optB88-vdW predicts that a neutral interstitial H atom (Hᵢ) in rhombohedral Y₂MnSnO₆ (space group R3) (40-atom supercell, elemental reference states) (remark: doubtful: it includes the strain energy of another functional's geometry) has an energy of formation of 1.35 eV.

DFT (r2SCAN) predicts that a neutral N monovacancy (V_N) in rocksalt scandium nitride (Sc-rich environment, 32 atoms per supercell) has an energy of formation of -0.37 eV.

r²SCAN+rVV10 predicts that neutral Ti on the Co site (Ti_Co) (next to 10 Co and 2 Ti) in tetragonal TiCo₈ (space group I4/mmm) (Ti-rich environment, 27 atoms per supercell) (remark: doubtful: it includes the strain energy of another functional's geometry) has an energy of formation of -0.13 eV.

optB86b-vdW predicts that a neutral N monovacancy (V_N) (site 7 of 8) in monoclinic YInAl₆N₈ (space group Pm) (32-atom supercell, elemental reference states) (remark: doubtful: it includes the strain energy of another functional's geometry) has an energy of formation of 5.32 eV.

r²SCAN+rVV10 predicts that a neutral Mo vacancy (site 1 of 2) in Mo3VTe8 (space group P-6m2) (36-atom cell, from the pure elements) has an energy of formation of 3.87 eV.

PET-OMat-S (machine-learned potential) predicts that neutral Rh on the Ge site (Rh_Ge) in orthorhombic Ba₂Rh₅Ge₄ (space group Fmmm) (33-atom supercell, elemental reference states) has an energy of formation of 1.95 eV.

DFT-PBEsol gives a neutral Sb vacancy in Ca4Sb2S (space group I-42d) (28-atom cell, from the pure elements) an energy of formation of 3.49 eV.

SevenNet-0 (machine-learned potential) gives a neutral Se monovacancy (V_Se) (next to 2 Mo and 1 W) in orthorhombic WMo₃S₄Se₄ (space group Pmm2) (24-atom supercell, elemental reference states) (remark: doubtful: it includes the strain energy of another functional's geometry) an energy of formation of 2.48 eV.

DFT-PBEsol predicts that a neutral Hg monovacancy (V_Hg) (site 3 of 3) in orthorhombic CdHg₂Te₃ (space group Pmm2) (24-atom supercell, elemental reference states) (remark: doubtful) has an energy of formation of 1.70 eV.

hybrid DFT (HSE06) predicts that a neutral U-on-Mn antisite in Ba2UMnO6 (space group Fm-3m) (40-atom cell, from the pure elements) (remark: doubtful: it includes the strain energy of another functional's geometry) has an energy of formation of -6.14 eV.

hybrid DFT (HSE06) predicts that a neutral interstitial H atom (Hᵢ) in trigonal Y₃PtAu₂In₃ (space group P31m) (27-atom supercell, elemental reference states) (remark: doubtful: it includes the strain energy of another functional's geometry) has an energy of formation of -0.28 eV.

DFT-PBEsol predicts that a neutral Se monovacancy (V_Se) in monoclinic Rb₂Ag₂ZrSe₂Te₂ (space group C2) (36-atom supercell, elemental reference states) has an energy of formation of 3.31 eV.

PET-OMAD-S (machine-learned potential) gives a neutral N monovacancy (V_N) in tetragonal Sr₂PtNSb (space group P4/mmm) (30-atom supercell, elemental reference states) an energy of formation of 2.16 eV.

DFT-PBEsol predicts that a neutral interstitial H atom (Hᵢ) in rhombohedral In₆AlAs₆Sb (space group R3m) (42-atom supercell, elemental reference states) (remark: doubtful: it relaxed to a cell whose proportions differ from the given one's by over 8%) has an energy of formation of 0.84 eV.

hybrid DFT (HSE06) predicts that a neutral Pb monovacancy (V_Pb) (site 3 of 4) in rhombohedral Pb₇S₅Se₂ (space group R3̄m) (42-atom supercell, elemental reference states) (remark: doubtful: it includes the strain energy of another functional's geometry) has an energy of formation of 2.56 eV.

DFT (r2SCAN) gives a neutral Na-on-Sn antisite (6-fold site) in KNaSn2Cl6 (space group R3) (30-atom cell, from the pure elements) an energy of formation of -1.33 eV.

DFT (r2SCAN) gives a neutral Se monovacancy (V_Se) (3-fold site) in monoclinic NaAlSe₂ (space group C2/m) (32-atom supercell, elemental reference states) an energy of formation of 3.63 eV.

DFT-PBEsol predicts that a neutral Te monovacancy (V_Te) (6-fold site) in triclinic In₂HgTe₂ (space group P1̄) (30-atom supercell, elemental reference states) has an energy of formation of 1.40 eV.

OFR2 predicts that neutral Mg on the Al site (Mg_Al) (site 3 of 6) in rhombohedral MgAl₁₀O₁₆ (space group R3m) (27-atom supercell, elemental reference states) has an energy of formation of 2.66 eV.

DFT (r2SCAN) predicts that a neutral Ti monovacancy (V_Ti) in tetragonal Ti₂MoRh₉ (space group P4/mmm) (48-atom supercell, elemental reference states) has an energy of formation of 4.84 eV.

DFT-PBEsol gives neutral Nb on the Si site (Nb_Si) in hexagonal Nb₄C₂SiSn (space group P6̄m2) (32-atom supercell, elemental reference states) an energy of formation of 2.80 eV.

DFT (LDA) gives a neutral Ca interstitial in CaMg8Al4 (space group C2/m) (26-atom cell, from the pure elements) (remark: doubtful: it includes the strain energy of another functional's geometry) an energy of formation of 1.32 eV.

hybrid DFT (HSE06) predicts that a neutral Ge monovacancy (V_Ge) in trigonal ordered Sn₀.₅Ge₀.₂₅Si₀.₂₅ (space group P3̄m1) (32-atom supercell, elemental reference states) (remark: doubtful: it includes the strain energy of another functional's geometry) has an energy of formation of 0.53 eV.

DFT (r2SCAN) predicts that a neutral Al monovacancy (V_Al) (site 1 of 2) in monoclinic Ga₃Al₂As₄Sb (space group Cm) (30-atom supercell, elemental reference states) has an energy of formation of 3.78 eV.